Simulation summary

Calculations on KMo₂O₆F [C2/c, No. 15] with r²SCAN yield a theoretical minimum direct band gap of 3.25 eV.
With r²SCAN, we obtain for La₅Pd [Cmmm, No. 65] a width of the energy range where the principal components of Re ε differ in sign of 0.00 eV and an average interband dielectric loss factor ε″ over the 800–2500 nm band of 56.